formula  symmetry  method  remark  formation energy [eV per atom]
LiMg2AlSe4  I-4  r2SCAN  -  -1.36
La12Ga3Al  P4/mmm  PBEsol  -  -0.27
AgInS2  Ama2  AM05  doubtful: it includes the strain energy of another functional's geometry  -0.36
HfSi5C3Ge3  P3m1  r2SCAN  -  0.18
TiTeSe4O12  P-1  LAK  doubtful: it includes the strain energy of another functional's geometry  -1.29
ScSiTe3  R-3  r2SCAN+D3(BJ)  -  -0.81
TaIr3O8  R-3  HSE06  -  -1.23
Mg2Zn5STe6  Cm  PET-MAD-S 1.6 (machine-learned potential)  -  -0.77
Ni3PdInBi  P-6m2  HSE06  -  -0.02
HgClI  P21/m  rev-vdW-DF2  -  -0.62
TaSi6C3Ge4  R3m  PET-MAD-S 1.6 (machine-learned potential)  -  0.29
C15 HfNi2  Fd-3m  LDA  -  -0.52